Calculated properties

trigonal AsBrCu2 (space group P3m1)
functional: PBEsol
lattice constant a: 3.544 Å
cell parameter along the c axis: 7.231 Å
density: 5.950 g cm⁻³
mean nearest-neighbour distance: 2.321 Å
shortest interatomic distance: 2.244 Å

silicon diselenide(110) slab (space group I$\bar{4}$2d), 12.1 Å thick film
functional: PBE
theoretical energy gap: 1.98 eV
experiment: bulk SiSe2 (phase not stated): band gap 2.4 eV

HfZrTiGeO$_{8}$ (space group I$\bar{4}$), neutral Li$_\text{i}$, pure-element reservoirs, 24-atom supercell
functional: WC
remark: doubtful: it includes the strain energy of another functional's geometry
defect formation energy: 0.63 eV

GeSe2 (space group I-42d), P substituting for Se, 1 in 16
functional: RPBE
total spin moment per cell: 1 μB
maximum local spin moment: 0.335 μB

hexagonal zinc sulfide(10$\bar{1}$0) slab, 9.7 Å thick film
functional: HSE06
CBM depth below vacuum: 2.89 eV
experiment: ZnS (zincblende, F-43m): electron affinity 3.9 eV

Sc2InGaAl2N6 (space group Amm2)
functional: PBE
avg. distance from Ga to its 6 NNs: 2.199 Å

HfSiC$_{2}$ (space group P6$_{3}$mc)
functional: HSE06@PBE
theoretical E$_{g}$^dir: 1.895 eV

SnSi$_{3}$O$_{8}$ (space group Immm), Bi$_\text{Sn}$, 1/4 substitution
functional: AM05
total spin moment per cell: 0.924 μB
maximum local spin moment: 0.245 μB